First-principles data

RPBE//rev-vdW-DF2 gives the reaction AlH3(N(CH3)3)* → AlH3* + N(CH3)3* on Ru(0001) precovered with 3.1 Me-amd per nm² (1.59 nm² cell, Me-amd: N,N'-dimethylacetamidinate) (remark: the barrier may be too high, as the path starts above the reactants' lowest state; the reactant is unbound in this method, so this means little) a forward barrier E_a,fwd, referenced to the adsorbed reactant of 0.78 eV. rev-vdW-DF2 predicts that an ordered monolayer of the thiol C12H10S (R-SH → RS* + H*, R = biphenyl-4-yl, H* on a surface anion) on clean wz-ZnO(10-10) surface (2.39 × 10¹⁴ molecules/cm², 2 per cell) (remark: this kind of calculation missed its lab check) has an adlayer thickness from the outermost atom of the uncoated surface to that of the adsorbates, disregarding hydrogen of 6.1 Å. GGA-PBEsol gives diffusion of the pair of substitutional Ge and a vacancy on Al sites along the Σ3 (112)[1-10] symmetric tilt grain boundary in L12 Al3Sc (remark: not checked against measurements) a segregation energy of the defect from the Al3Sc lattice interior (negative = trapped at the boundary) of -0.81 eV. r²SCAN predicts that an O atom (bonded to 5 Zn; to 4 Zn without the defect; 3.86 Å from the defect) at an O vacancy (charge +2; the missing O was bonded to 1 In and 3 Zn; nearest metals Zn at 2.1 Å, Zn at 2.1 Å, In at 2.5 Å, Zn at 2.8 Å and In at 3.3 Å) in amorphous In-Zn mixed oxide with a molar In-to-Zn ratio of 1:3 (remark: not checked against measurements; a learned potential made the glass; without the cell's charged background, about 0.2 eV higher per unit of positive charge; with the core hole its sign may differ) has an initial-state O 1s core-level binding energy shift relative to the O average in the defect-free film of 0.10 eV and a defect-induced initial-state shift in the O 1s binding energy of the same atom of 0.02 eV. LAK on r²SCAN geometries predicts that a Ga atom (bonded to 5 O; 2.72 Å from the defect) at interstitial H (charge +1; as a hydroxyl; nearest metals Ga at 2.2 Å, Zn at 2.4 Å, Ga at 2.7 Å, In at 2.8 Å and In at 2.9 Å) in non-crystalline In–Ga–Zn oxide with [In]:[Ga]:[Zn] = 1:4:1 (remark: such values missed their lab check; a learned potential made the glass) has a ⁷¹Ga quadrupolar coupling constant C_Q of 16.2 MHz. LAK on r²SCAN geometries gives an O atom (bonded to 1 In and 2 Ga; 2.60 Å from the defect) at interstitial H (charge -1; as a hydroxyl; nearest metals Ga at 2.5 Å, In at 2.7 Å, Ga at 2.8 Å, Ga at 3.0 Å and In at 3.1 Å) in amorphous In-Ga mixed oxide with a molar In-to-Ga ratio of 1:2 (remark: such values missed their lab check; a learned potential made the glass; metals trap two of the electrons, and in HSE06 such forms are almost never as stable as charge +1) a ¹⁷O quadrupolar coupling constant C_Q of 6.20 MHz. r²SCAN predicts that an As-on-Ga substitution (As_Ga) in 3C-GaP (lowest-energy structure taken separately for each charge) (remark: not checked against measurements) has a diagonal component of the isotropic elastic dipole tensor, P_11 = P_22 = P_33 (charge state 0, positive for lattice expansion) of 5.1 eV. RPBE//r²SCAN+rVV10 predicts that the etch step (*O)SiF3 + HF(g) → *OH + SiF4(g) (HF breaking the last Si-O back bond; once the site has reacted with 2 HF) on (10-10) α-quartz SiO2 bearing 7.6 vicinal OH groups per nm² (simulation cell of 1.31 nm²) (remark: not checked against measurements) has an initial-state adsorption energy E_ad (negative for binding) of -0.27 eV, an energy of the separated products relative to the separated reactants of -0.69 eV, a ΔE (separated reactants → adsorbed products) of -0.37 eV and a desorption energy of the gas-phase product of -0.31 eV. r²SCAN predicts that an O atom (neighbours Ga at 1.91 Å (which has 4 O), In at 2.21 Å (5 O), In at 2.22 Å (6 O), In at 2.29 Å (6 O); 3.23 Å from the defect) at an O vacancy holding one H (charge 0; as H on metal; the missing O was bonded to 2 In and 1 Ga; nearest metals In at 1.7 Å, Ga at 2.0 Å, In at 2.2 Å, Zn at 3.8 Å and In at 3.9 Å) in amorphous In-Ga-Zn oxide (In:Ga:Zn = 2:1:1) (remark: not checked against measurements; a learned potential made the glass; it may ionize in a larger cell; this form is never the stable one in HSE06) has an isotropic ¹⁷O hyperfine constant a_iso of -73.0 MHz, a smallest-magnitude principal component of the oxygen-17 hyperfine interaction of -60.0 MHz, an intermediate-magnitude principal component of the oxygen-17 hyperfine interaction of -60.0 MHz and a ¹⁷O hyperfine principal value (largest in magnitude) of -99.0 MHz. PBEsol on r²SCAN+rVV10 geometries gives a substrate-free (0001) slab of 8 cation planes cut from hexagonal La2O3 (space group P-3m1) (clean slab, indexed to a 3.9 × 3.9 × 6.1 Å bulk cell) (remark: not checked against measurements) an E_surf (mean of both faces) of 0.8 J/m2, a film energy relative to the bulk hexagonal (P-3m1) phase of 165.5 meV per cation and a magnitude of the vacuum-level step across the film of 0.00 eV. HSE06 + one-dimensional multiphonon theory gives a Re-on-Ga substitution (Re_Ga) in monoclinic Ga2O3 (6-fold O-coordinated Ga site, mean distance 2.00 Å, total magnetic moment 2 μB for q = +2 and 3 μB for q = +1) (remark: the carrier changes its orbital on the way; other routes probably dominate; such values missed their lab check badly, and real capture can be far faster) a direct MPE electron capture cross section at 300 K (initial charge +2) of 1e-19 cm², a direct MPE electron capture cross section at 150 K (initial charge +2) of 4.7e-20 cm², a direct MPE electron capture cross section at 450 K (initial charge +2) of 3.5e-19 cm², a C_n (300 K, direct multiphonon capture, defect charge q = +2 before capture) of 2.3e-12 cm³/s and a thermal activation energy of σ_n near 300 K, electron capture at q = +2 of 0.06 eV. PBEsol on HSE06 geometries predicts that a pair made of a Ga-on-Mg substitution and a N-on-O substitution (Ga_Mg–N_O) in cubic MgO (Fm-3m) (charge -1, spin 1/2, about C4v symmetry, nucleus: Mg with 6 O at 2.02 to 2.11 Å, 4.24 Å from the atom with the most spin, mean of 4 alike) (remark: this charge is never the stable one) has a ²⁵Mg nuclear quadrupole coupling constant of -3.45 MHz and a ∫(ρ↑ − ρ↓) dV over the atom's Voronoi cell of 0.009 electrons. HSE gives a pair made of a C-on-O substitution and an Y-on-Hf substitution (C_O–Y_Hf) in monoclinic HfO2 (charge +2, spin 1/2, on the O site with 3 Hf at a mean 2.08 Å, about C1 symmetry, nucleus: Y with 6 O at 2.14 to 2.29 Å and 1 C at 2.66 Å, part of the defect, 2.66 Å from the atom with the most spin) (remark: the isotropic part lacks core polarization) a ⁸⁹Y isotropic hyperfine coupling constant of 1.84 MHz and a ⁸⁹Y dipolar hyperfine coupling constant T (A∥ = A_iso + 2T) of -0.22 MHz. G0W0@ωB97X-D3(BJ)//ωB97X-D3(BJ) gives gaseous MoO2MeCl (name: chloro(methyl)dioxomolybdenum) (remark: not checked against measurements) a binding energy of occupied level 13, counted from the highest, with levels of like energy grouped of 22.9 eV, a binding energy of occupied level 14, counted from the highest, with levels of like energy grouped of 25.1 eV and a binding energy of occupied level 15, counted from the highest, with levels of like energy grouped of 28.5 eV. PBEsol on rescaled r²SCAN geometries (VASP) predicts that Li in an interstitial site at the intrinsic (111) stacking fault in cubic InP (F-43m) (charge state +1, relative to its most stable bulk site on the lower-energy side of the polar fault) (remark: not checked against measurements; uncertain by about 0.005 eV from the potential step across the fault) has a site energy E_site for a position adjacent to 3 P and offset 2.1 Å from the middle of the fault toward the cation-polar face of 0.157 eV and a site energy E_site for a position adjacent to 4 P and offset 5.6 Å from the middle of the fault toward the cation-polar face of -0.002 eV. PBEsol ΔSCF on r²SCAN+rVV10 geometries predicts that a surface Al atom (bonded to 4 Al, and to 2 N of the adsorbate; 0.5 Å above the adsorbate-free surface's top heavy atom) beside the adsorbed product of the step N2H4 → NH2* + NH2* (N2H4 dissociates at its N-N bond) on bare Al(111) (coverage 0.91 per nm²) (remark: its lab check passed, but had no case like this; the product may have lower forms) has a BE(Al 2p3/2) relative to the Fermi edge with single-line experimental calibration of 73.45 eV and an Al 2p3/2 relative binding energy (substrate line set to zero) of 0.80 eV. HISS predicts that a Ni-on-Ga substitution (Ni_Ga) in cubic GaSb (spin state with total moment 2 μB for defect charge -1 and 1 μB for defect charge -2) (remark: this method missed its lab check) has a (-/2-) thermodynamic transition level above the valence band edge of 0.65 eV and a (-/2-) thermodynamic transition level below the conduction band edge of 0.43 eV. r²SCAN predicts that an extra Y atom in amorphous Ta50C25N25 (relaxed from the largest voids, mean over sites) (remark: a learned potential made the glass) has an Y Bader charge at the local minimum of 1.65 e, a Bader volume of Y at its equilibrium site of 12.8 Å^3, a μ(Y) at the equilibrium site of 0 μ_B and a shortest interatomic distance from Y after relaxation of 2.29 Å. rev-vdW-DF2//r²SCAN+rVV10 predicts that the ligand transfer F* + BF2Cl → Cl* + BF3, which hands Cl to a top La atom (originally bonded to 9 F) on LaF3(0001) surface (surface area of 1.33 nm² per cell) (remark: not checked against measurements) has a lowest bound-state energy found, referenced to the separated reactants of -1.77 eV and a ΔE_rxn from the most strongly bound state found to the separated products of 1.07 eV. RPBE//r²SCAN+rVV10 predicts that the removal of one surface atom as Ir(g) on initially bare Ir(100), after adsorbing 13.6 N per nm² (1.18 nm² cell) (remark: not checked against measurements; a rebuilt layer, which a real surface needn't reach; an upper bound) has a lowest removal energy found among the sites, with any ligands supplied by the surface of 7.18 eV. HSE predicts that Zn-on-Al substitutional defect near the amorphous Al2O3/amorphous InGaZn4O7 heterointerface (a-Al2O3 side, 5.1 Å from interface 2, site with 5 O nearest neighbors) (remark: one site in one model) has a net magnetic moment (spin only) in charge state 0 of 1 μ_B, a Zn–O bond length, the shortest bond of the Zn atom, in charge state 0 of 1.936 Å, an IAO charge on the zinc atom (q = 0) of 1.57 e and a peak single-atom spin from Hirshfeld population analysis, on O, in the 0 charge state of 0.45 μ_B. HSE06 on r²SCAN geometries gives a Zn atom (bonded to 4 O; 3.61 Å from the defect) at interstitial H (charge -1; as H on metal; nearest metals Ga at 1.6 Å, Ga at 1.6 Å, Ga at 2.9 Å, Ga at 3.0 Å and Ga at 3.3 Å) in amorphous Ga-Zn mixed oxide with a molar Ga-to-Zn ratio of 5:1 (remark: such values missed their lab check; a learned potential made the glass; usually not the lowest form at this charge) a ⁶⁷Zn quadrupole coupling constant (C_Q) of 26.4 MHz. r²SCAN+rVV10 + SOC gives interstitial Re inside the layer in free-standing monolayer 2H-WSe2 (remark: the same atoms are lower as another defect; its charges may be different centres; such values missed their lab check) a (2+/+) thermodynamic transition level above the valence band edge of -0.65 eV, a (2+/+) thermodynamic transition level below the conduction band edge of 2.06 eV, an ε(+2/+1) − E_vac of -5.74 eV, a (+/0) thermodynamic transition level above the valence band edge of 0.32 eV, a (+/0) thermodynamic transition level below the conduction band edge of 1.09 eV and an ε(+1/0) − E_vac of -4.77 eV. r²SCAN predicts that a pair made of a Fe-on-Ga substitution and the Be interstitial (Fe_Ga–Be_i) in wurtzite GaN (charge +2, Cs symmetry, local vibrational mode: the 4th highest of 5, in a phonon gap) (remark: its lab check passed, but had no case like this) has a harmonic vibrational frequency of 456 cm⁻¹. r²SCAN+rVV10 gives the etch step *Ta + *OH + HCl(g) → *Ta-Cl + H2O(g) (HCl turning OH into H2O) on a-Ta2O5 surface, OH coverage 4.7 nm⁻² (surface area of 1.27 nm² per cell) (remark: not checked against measurements; a barrierless path may exist; a higher saddle may lie on the way; one patch of a glass that a learned potential made; the saddle covers only a later part of the step; the saddle covers only part of the step; the surface is metastable, as it has a lower form) a reverse barrier from the adsorbed products of 0.07 eV. transition-state theory on rev-vdW-DF2//r²SCAN+rVV10 predicts that the etch step (*Ge)2(*GeH)Ge(SH) + HCl(g) → (*Ge)(*GeH)GeCl(SH) + *GeH (HCl breaking the Ge-Ge back bond) on Ge(100)-(2×1) with mixed SH/H termination, one SH and one H on every dimer, all SH on a common side of the row (one Ge atom whose starting neighbours are S at 2.26, Ge at 2.45, Ge at 2.46 and Ge at 2.50 Å, A = 1.28 nm²) (remark: r2SCAN+rVV10 missed its lab check on barriers; a lower path may exist) has a log10 r (r in s⁻¹ per free site) from the gas phase at 1 Torr, 25 °C of -12.6, a log10 r (r in s⁻¹ per free site) from the gas phase at 1 Torr, 250 °C of -6.0, a log10 r (r in s⁻¹ per free site) from the gas phase at 1 Torr, 600 °C of -2.4, a log10 of the rate constant (s⁻¹) from the adsorbed state at 25 °C of -6.8, a log10 of the rate constant (s⁻¹) from the adsorbed state at 250 °C of 1.6 and a log10 of the rate constant (s⁻¹) from the adsorbed state at 600 °C of 6.1. TASK gives B at the Si site with added H near the SiO2/Si(001) interface, interface structure 2 (d_int = 2.8 Å (in Si, from interface #1)) (remark: one site in one model; one charge is only metastable; the same calculation in HSE06 missed its lab check) a Fermi energy relative to the Si VBM at which charge states -1 and -2 are equally stable of 1.49 eV. r²SCAN ΔSCF on r²SCAN+rVV10 geometries gives an F atom (in C5HF6O2; bonded to C; one of 6 alike) of reacted hexafluoroacetylacetone (enol) (split into C5HF6O2 (on Ta) and H (on Ta)) on bare θ-TaN(0001), ending in Ta (adsorbed at a surface density of 1.12 × 10¹⁴ per cm²) (remark: not checked against measurements; the surface is metastable, as it has a lower form; other products may be lower) a core-level F 1s binding-energy shift (relative to F bonded to C in gaseous Hhfac, a mean over 6 such atoms, after adding the adsorbate-free surface's work function) of -2.23 eV, an initial-state part of the F 1s shift (relative to F bonded to C in gaseous Hhfac, a mean over 6 such atoms, after adding the adsorbate-free surface's work function) of -0.15 eV and a final-state (screening) part of the F 1s shift (relative to F bonded to C in gaseous Hhfac, a mean over 6 such atoms, after adding the adsorbate-free surface's work function) of -2.08 eV. r²SCAN+rVV10 on rescaled r²SCAN geometries predicts that interstitial He in ScAl (Pm-3m) (most stable site, He next to 2 Sc, He taken from He gas) (remark: not checked against measurements) has a solution energy E_sol excluding zero-point energy of 2.91 eV and a heat of solution with the ZPE correction calculated in r2SCAN of 3.01 eV. BEEF-vdW on rev-vdW-DF2 geometries predicts that an ordered monolayer of C6H6O (R-OH → RO* + H*, R = phenyl, H* on a surface anion) on bare (10-10) surface of AlN (2.59 × 10¹⁴ molecules/cm², 2 per cell) (remark: this kind of calculation missed its lab check; such changes were mostly too negative) has a work function change upon coating (vacuum level shift, no band bending) of -0.75 eV. HISS gives a pair made of a Ge-on-Si substitution and a Mg-on-Si substitution (Ge_Si–Mg_Si) in 4H-SiC (hk configuration on Si sites, total magnetic moment 1 μ_B for q = -1 and 0 μ_B for q = -2) (remark: the pair isn't bound at some charges) a total mass-weighted distortion ΔQ (-1/-2) of 0.92 amu^½ Å and a max. atomic displacement, -1/-2 of 0.08 Å. r²SCAN predicts that an O atom (bonded to 4 In; 3.40 Å from the defect) at an O vacancy holding one H (charge +1; as H on metal; the missing O was bonded to 4 In; nearest metals In at 2.0 Å, In at 2.3 Å, In at 2.4 Å, In at 2.5 Å and In at 3.3 Å) in amorphous In-Ga oxide (In:Ga = 2:1) (remark: such values missed their lab check; a learned potential made the glass; includes a lasting rearrangement of the glass) has a ¹⁷O quadrupolar coupling constant C_Q of 1.82 MHz and a quadrupolar asymmetry parameter η_Q of 0.49.